Simulation summary

Q: What does vdW-DF-C09 give for TaNiAl2(110) (space group P4/mmm, no. 123) (film thickness 8.0 Å)?
A: The mean density of states in a window of roughly ±0.2 eV centred on EF is 0.500 states/eV per atom.

Task: estimate the DFT-r2SCAN result for the (110) surface of CuZn3Ga (space group Cmcm) (8.1 Å film).
Answer: mean density of states in a window of roughly ±0.2 eV centred on EF 0.293 states/eV per atom

Q: What does optB88-vdW give for Pd2Te3(11-20) (space group R-3m, no. 166) (film thickness 8.1 Å)?
A: The mean density of states in a window of roughly ±0.2 eV centred on EF is 0.528 states/eV per atom.

Q: What does DFT-PBEsol give for BaNi2Si(100) (space group Pmmn, no. 59) (film thickness 8.0 Å) (remark: doubtful)?
A: The mean density of states in a window of roughly ±0.2 eV centred on EF is 0.617 states/eV per atom.

Q: What does DFT-r2SCAN give for a (010)-oriented film of Au4CuGa (t_film ≈ 11 Å, surface ∥ parent {001}_tet, Pt replacing the outermost Au)?
A: The mean density of states in a window of roughly ±0.2 eV centred on EF is 0.315 states/eV per atom.

Q: What does HSE12s give for the (100) surface of Pt4Pd3Sb (space group I4/mmm) (7.9 Å film)?
A: The mean density of states in a window of roughly ±0.2 eV centred on EF is 0.778 states/eV per atom.

Task: estimate the r2SCAN+SOC result for Y3PTe2(10-10) (space group P-3m1, no. 164) (film thickness 3.6 Å) (remark: doubtful).
Answer: mean density of states in a window of roughly ±0.2 eV centred on EF 0.636 states/eV per atom

Task: estimate the v2-sregTM result for Nb3Au (space group P4/mmm, no. 123).
Answer: mean density of states in a window of roughly ±0.2 eV centred on EF 0.957 states/eV per atom and ⟨vF⟩ 3.654 10⁵ m/s

Q: What does DFT-r2SCAN give for CePd2Si2(100) (space group I4/mmm, no. 139) (film thickness 4.1 Å)?
A: The mean density of states in a window of roughly ±0.2 eV centred on EF is 0.913 states/eV per atom, the spin polarization near EF is 14.74 % and the maximum site-projected spin moment is 0.943 μB.

Task: estimate the DFT-r2SCAN result for Mg4AlSn(101) (space group P4/mmm, no. 123) (film thickness 3.9 Å).
Answer: mean density of states in a window of roughly ±0.2 eV centred on EF 0.543 states/eV per atom

Q: What does DFT-r2SCAN give for VPd2Zn(110) (space group P4/mmm, no. 123) (film thickness 7.7 Å)?
A: The mean density of states in a window of roughly ±0.2 eV centred on EF is 0.620 states/eV per atom, the spin polarization near EF is 26.31 % and the maximum site-projected spin moment is 2.318 μB.

Task: estimate the DFT-HSE06 result for CaAuIn(100) (space group Pnma, no. 62) (film thickness 10.9 Å).
Answer: mean density of states in a window of roughly ±0.2 eV centred on EF 0.443 states/eV per atom

Q: What does DFT-HSE06 give for a (10-10) film of WTi2O6 (about 13 Å thick (on the ordered crystal's own axes), with V for the outermost Ti)?
A: The mean density of states in a window of roughly ±0.2 eV centred on EF is 0.118 states/eV per atom, the spin polarization near EF is 99.80 % and the maximum site-projected spin moment is 1.750 μB.

Task: estimate the TASK result for the (100) surface of IrB (space group Cmcm) (10.1 Å film).
Answer: mean density of states in a window of roughly ±0.2 eV centred on EF 0.232 states/eV per atom

Q: What does DFT-PBEsol give for the (11-20) surface of Li3SmBi2 (space group P-3m1) (9.4 Å film)?
A: The mean density of states in a window of roughly ±0.2 eV centred on EF is 1.835 states/eV per atom, the spin polarization near EF is 80.54 % and the maximum site-projected spin moment is 5.610 μB.

Q: What does DFT-HSE06 give for AuCu2Sn3(11-20) (space group R-3, no. 148) (film thickness 7.3 Å)?
A: The mean density of states in a window of roughly ±0.2 eV centred on EF is 0.425 states/eV per atom.

Task: estimate the DFT-PBEsol result for Co2AgAl4(11-20) (space group R3m, no. 160) (film thickness 7.0 Å).
Answer: mean density of states in a window of roughly ±0.2 eV centred on EF 0.753 states/eV per atom, spin polarization near EF -34.11 % and maximum site-projected spin moment 1.500 μB

Task: estimate the DFT-PBEsol result for La2Ru2Al(100) (space group Immm, no. 71) (film thickness 4.0 Å).
Answer: mean density of states in a window of roughly ±0.2 eV centred on EF 0.824 states/eV per atom

Task: estimate the DFT-r2SCAN result for Rh2NiAl4(0001) (space group R-3m, no. 166) (film thickness 6.7 Å).
Answer: mean density of states in a window of roughly ±0.2 eV centred on EF 0.446 states/eV per atom

Task: estimate the DFT-PBEsol result for a (001) film of Ti5Ru6As (about 13 Å thick (on the ordered crystal's own axes), with Mn for the outermost Ti).
Answer: mean density of states in a window of roughly ±0.2 eV centred on EF 0.492 states/eV per atom, spin polarization near EF 3.50 % and maximum site-projected spin moment 3.696 μB

Task: estimate the r2SCAN+SOC result for ZrAuZn2(110) (space group Fm-3m, no. 225) (film thickness 6.7 Å).
Answer: mean density of states in a window of roughly ±0.2 eV centred on EF 0.537 states/eV per atom

Task: estimate the DFT-PBEsol result for ScPtNiGa (space group P-6m2).
Answer: mean density of states in a window of roughly ±0.2 eV centred on EF 0.649 states/eV per atom, Voigt–Reuss–Hill shear modulus 46.55 GPa, Young's modulus (Voigt–Reuss–Hill average) 126.5 GPa, stiffness matrix element C11 213.5 GPa, stiffness matrix element C12 137.6 GPa and stiffness matrix element C13 102.9 GPa

Q: What does DFT-PBEsol give for VHfTaC3(100) (space group I4mm, no. 107) (film thickness 4.7 Å)?
A: The mean density of states in a window of roughly ±0.2 eV centred on EF is 0.572 states/eV per atom.

Task: estimate the DFT (LDA) result for Co4PtAl5 (space group P4/mmm).
Answer: mean density of states in a window of roughly ±0.2 eV centred on EF 0.354 states/eV per atom